Computed values

When the reaction B-N + H2 → B-H + H-N of one molecule with one B-N bond in amorphous SiBCN with 8 at.% H (Si28B24N54C8H10 model) (local geometry of one bond chosen for a low-lying saddle point: length 1.46 Å, target B attached to 1 N and 2 C, departing N attached to 1 B and 2 Si at 98° and 130° relative to the bond) is calculated with PBE0-D3(BJ) on r²SCAN+rVV10 geometries (remark: not checked against measurements; the glass is a bond-switching model; this glass's gap and easiest reactions may be those of defects), the E(pre-reaction complex) − E(empty glass) − E(free molecule) is -0.18 eV.
When the splitting of surface-bound MoOBr3 into surface-bound MoBr3 and one oxygen adatom on the molybdenum/silicon-terminated (110) face of tetragonal MoSi2 is calculated with r²SCAN+rVV10//rev-vdW-DF2 (remark: the same calculation in rev-vdW-DF2 missed its lab check; no saddle, as the path falls straight to the products), the peak energy of the proposed reaction pathway with respect to the adsorbed reactant is 0.45 eV.
When the gas-phase reaction Cu(hfac)(cod) → Cu(cod) + hfac (cod: 1,5-cyclooctadiene, hfac: hexafluoroacetylacetonate) is calculated with a collision-limit estimate on ωB97M-V//PBE0-D3(BJ) with Lindemann falloff (remark: not checked against measurements), the upper bound on the rate constant as log10(k/s⁻¹), 300 °C, 100 Pa N2 is -23.7.
We ran r2SCAN on an O atom (bonded to 2 In and 1 Zn; 2.83 Å from the defect) at interstitial H (charge -1; as H on metal; nearest metals Ga at 1.6 Å, In at 2.9 Å, Zn at 2.9 Å, In at 3.1 Å and Zn at 3.1 Å) in InGaZnO4 in a low-density amorphous state at 4.75 g/cm³ (remark: not checked against measurements; a learned potential made the glass; the structure isn't a minimum in HSE06; usually not the lowest form at this charge; includes a lasting rearrangement of the glass; without the cell's charged background, about 0.2 eV higher per unit of positive charge; with the core hole its sign may differ) and found that its O 1s BE shift (initial state only) vs. mean O BE of the defect-free film is -0.32 eV and its O 1s binding energy shift in the initial-state approximation, relative to the same atom without the defect is 0.06 eV.
When the reaction O-H* + Ru(EtCp)(NC4H4) → O-Ru(NC4H4)* + EtCpH (Ru(EtCp)(NC4H4) = (ethylcyclopentadienyl)(pyrrolyl)ruthenium) on amorphous HfO2 surface with an OH density of 6.7 nm⁻² (lateral cell area: 1.19 nm²) is calculated with ωB97M-V//r²SCAN+rVV10 (remark: not checked against measurements; one patch of a glass that a learned potential made), the reaction energy from the separated reactants to the adsorbed products is -0.15 eV, the energy of the separated products relative to the separated reactants is 0.85 eV and the gaseous product desorption energy is 1.00 eV.
We ran r2SCAN on a free-standing 1.1 nm thick (100) film of CuAl2 [I4/mcm] (atomic layers: 11, termination: Al on both faces, as-cut spacing to next Al layer: 1.09 Å) and found that its electronic density of states at the Fermi energy, N(EF) is 0.310 states/(eV atom).
We ran ωB97M-V//ωB97X-D3(BJ) on the gas-phase dissociative ionization e⁻ + Mo(CO)2(PMe3) → Mo(CO)2⁺ + PMe3 + 2 e⁻ (remark: not checked against measurements; far from the other functionals) and found that its minimum energy thermochemically required for the reaction at 0 K is 8.91 eV.
We ran harmonic transition-state theory on r²SCAN+rVV10//rev-vdW-DF2 on Al(CH3)3F* → Al(CH3)3* + F* on Al/Rh-terminated RhAl(110) (remark: the same calculation in rev-vdW-DF2 missed its lab check on barriers; only an estimate, as no saddle converged) and found that its log₁₀ of the forward rate constant kf (s⁻¹) at 200 °C is 11.0, its log₁₀ of the forward rate constant kf (s⁻¹) at 300 °C is 11.1, its log₁₀ of the forward rate constant kf (s⁻¹) at 400 °C is 11.1 and its log10 kb (s⁻¹ per site, unit coverages) at 300 °C is 12.4.
When the gas-phase dissociative ionization e⁻ + GaF3(PMe3) → GaF2(PMe3)⁺ + F + 2 e⁻ is calculated with PBE0-D3(BJ)//ωB97X-D3(BJ) (remark: not checked against measurements), the minimum energy thermochemically required for the reaction at 0 K is 11.62 eV.
When the aqueous cleavage of the Ge-Ge bond of GeF3-GeH3 (a cluster model of germanium) by F⁻ (3 further explicit waters, etchant at 1 mol/L, associative path) is calculated with r²SCAN-D4/SMD//B3LYP-D4 (remark: this method missed its lab check; no saddle was found, so a constrained structure stands in for it; in ωB97M-V/SMD it lies below a neighboring minimum, so is no barrier from that side), the activation free energy from the separated reactants to the first transition state (Ge–F bond formation) at 25 °C is 30.5 kJ mol⁻¹.
When the cobalt–lead neutral-atom pair in isolation (lowest-energy state found, classical scattering from the repulsive branch, as a function of c.m. collision energy) is calculated with scalar-relativistic MP2 (remark: not checked against measurements; less sure, as one determinant describes the pair poorly; far from CCSD(T), as second order isn't enough), the momentum transfer cross-section σmt at a collision energy of 100 eV is 4.74 Å² and the momentum transfer cross-section σmt at a collision energy of 300 eV is 3.03 Å².
We ran PBE0-D3(BJ)//ωB97X-D3(BJ) on gaseous TiCpCl (name: chloro(cyclopentadienyl)titanium) (remark: not checked against measurements) and found that its ionisation energy (vertical) is 6.84 eV, its first adiabatic ionization energy is 6.74 eV and its E(neutral) − E(anion) with both at the neutral equilibrium geometry is 0.57 eV.
When N(CH3)3(ads) → CH3N(CH2)CH3(ads) + H(ads) on the Ni(111) surface is calculated with harmonic transition-state theory on RPBE//rev-vdW-DF2, the log₁₀ of the forward rate constant kf (s⁻¹) at 200 °C is 3.5, the log₁₀ of the forward rate constant kf (s⁻¹) at 300 °C is 5.1, the log₁₀ of the forward rate constant kf (s⁻¹) at 400 °C is 6.3, the log10 kb (s⁻¹ per site, unit coverages) at 300 °C is 6.2 and the log10 of the fraction of gas-phase collisions with the surface that lead to reaction at 300 °C is -12.4.
When hydroxylated α-Al2O3(0001) (15.3 nm⁻² bridging OH) with 0.7 nm⁻² adsorbed HCl (lateral cell area of 1.37 nm²) is calculated with r²SCAN+rVV10, the E_vac(modified) − E_vac(unmodified), each relative to the potential deep in the slab is 1.08 eV.
We ran RPBE ΔSCF on r²SCAN+rVV10 geometries on a Cl atom (in Cl3Ti; bonded to Ti, and to Mo of the surface) of the adsorbed product of the step TiCl4 → TiCl3* + Cl* on Mo(110)-(2×1) with 0.5 ML of O in threefold hollow sites (adsorption density 0.89 nm⁻²) (remark: its lab check passed, but had no case like this; the product may have lower forms) and found that its Cl 2p3/2 XPS peak position on a Fermi-referenced binding-energy scale calibrated with one measured line is 198.78 eV.
When lanthanum incorporated on the silicon sublattice in 3C-SiC (best-case growth conditions for incorporation, μ_La = -1.03 eV and μ_Si = -0.58 eV with the elemental standard states as zero) is calculated with r²SCAN with HSE06 band edges (remark: a lower state may be missing; not converged with the cell's size; not checked against measurements), the formation energy at the VBM for charge state +1 is 5.96 eV.